Calculated properties

| Crystal | Space group | Case | Functional | Remark | Result |
|---|---|---|---|---|---|
| Sr12Pb4Po3Te13 | Im-3m | - | an optimally tuned hybrid (PBE-based) | - | short-range HFX fraction α<sub>SR</sub> (tuned) 33.8 %; spread of the WF selected for tuning 4.77 Å² |
| ScGa<sub>2</sub>N<sub>3</sub> | I4/mmm | - | r²SCAN | - | atomic volume 10.2 Å3/atom |
| BaB8 | P4/mmm | - | r²SCAN | - | ΔE<sub>f</sub> -0.28 eV atom⁻¹ |
| MgTi<sub>2</sub>Te<sub>4</sub> | Fd-3m | j: 0.0, double counting: fixed, bands: pbesol, kelvin: 600 | PBEsol+DMFT at 600 K with J = 0 eV and a fixed double counting | - | magnetic-ion contribution to the states at the poorer edge of the DMFT gap (0 if there is no gap or a wide band sets it) 0.00 % |
| Cs<sub>5</sub>AgS<sub>2</sub> | P2<sub>1</sub>/c | - | r²SCAN | - | ΔE<sub>f</sub> -0.88 eV atom⁻¹ |
| Ni<sub>4</sub>CoGeO<sub>8</sub> | F-43m | - | r2SCAN+U | - | ΔE<sub>f</sub> -1.36 eV atom⁻¹ |
| Cu2Sn2O5 | P1 | - | r2SCAN+rVV10 | - | ΔE<sub>f</sub> -1.40 eV atom⁻¹ |
| samarium copper oxide | Cmce | - | r2SCAN+U | 4f levels left out | calculated minimum direct band gap 1.40 eV |
| Ti<sub>2</sub>VTeSe<sub>4</sub> | P1 | - | r2SCAN+rVV10 | - | maximum local magnetic moment 2.19 μB; magnetisation μ<sub>0M</sub> 0.00 T; magnitude of the spin polarization at the Fermi level 0.00 %; E(lowest non-FM order) − E(FM) -26 meV per magnetic atom |
| Y<sub>2</sub>FeRu | I4/mmm | - | r²SCAN | - | total magnetic moment per atom 0.00 μB per atom |
| GaMo<sub>3</sub>N<sub>5</sub> | Pna2<sub>1</sub> | - | r²SCAN | - | atomic volume 10.9 Å3/atom |
| TaNbGa<sub>2</sub>As<sub>6</sub> | Cm | spin polarization neglected | r2SCAN+rVV10 | - | atomic volume 20.9 Å3/atom |
| Ti8VCo | P4/m | double counting: fixed, bands: pbesol, kelvin: 600 | PBEsol+DMFT at 600 K with a fixed double counting, paramagnetic | - | DMFT spectral gap in the paramagnetic state 0.0 eV; m*/m<sub>DFT</sub> from DMFT 1.45; Sommerfeld constant per formula unit calculated within DMFT 58.9 mJ/(mol K²); maximum single-axis long-lived local moment of the paramagnetic phase from DMFT 1.37 μB; largest DMFT instantaneous local moment m<sub>inst</sub> along the spin quantisation axis 2.30 μB |
| NiMnO<sub>2</sub> | Pnnm | - | r2SCAN+U | - | density 5.98 g cm⁻³; E<sub>hull</sub> (compound itself excluded from the hull) 122 meV per atom |
| BaSr2PbO | P4/mmm | - | r2SCAN+rVV10 | - | density 6.12 g cm⁻³; E<sub>hull</sub> (compound itself excluded from the hull) 27 meV per atom; cohesive energy (E<sub>coh</sub>) 4.07 eV atom⁻¹; DOS at the Fermi level 0.02 per eV per atom |
| Ca<sub>2</sub>Cu<sub>5</sub>N<sub>3</sub> | Pmmm | - | r²SCAN | - | ΔE<sub>f</sub> -0.24 eV atom⁻¹ |
| TiWO<sub>5</sub> | P-1 | - | r2SCAN+rVV10 | - | density 6.57 g cm⁻³; E<sub>hull</sub> (compound itself excluded from the hull) 21 meV per atom; cohesive energy (E<sub>coh</sub>) 6.70 eV atom⁻¹ |
| black dioptase (copper(II) metasilicate) | R-3 | - | r²SCAN | - | density 2.98 g cm⁻³; cohesive energy (E<sub>coh</sub>) 5.49 eV atom⁻¹ |
| sodium nickelate (0001) | P3<sub>1</sub>21 | - | r²SCAN | - | valence band maximum below the vacuum level 5.05 eV |
| KNaMoO4 | Pnma | (210) surface | r²SCAN | - | E<sub>surf</sub> 0.34 J/m2 |
| K<sub>2</sub>LiTi<sub>5</sub>O<sub>12</sub> | P1 | - | r2SCAN+U | - | shear modulus 26 GPa; elastic modulus (E) 69 GPa |
| Er<sub>2</sub>Al<sub>3</sub>N<sub>5</sub> | Cmc2<sub>1</sub> | spin polarization neglected | r²SCAN | - | ΔE<sub>f</sub> -1.69 eV atom⁻¹ |
| Pt<sub>2</sub>MnIn | I4/mmm | - | r²SCAN | - | maximum local magnetic moment 4.12 μB; magnetisation μ<sub>0M</sub> 0.80 T; magnitude of the spin polarization at the Fermi level 23 %; E(lowest non-FM order) − E(FM) 45 meV per magnetic atom |
| magnesium selenide | P4<sub>2</sub>22 | - | r²SCAN | - | total magnetic moment per atom 0.00 μB per atom |